Simulation summary

crystal; symmetry; system; theory; directional harmonic mean hole mass ⟨1/mh*⟩⁻¹ [m0]
ScAlN2; Cm; -1.5% biaxial strain in the (010) plane; SCAN; 2.696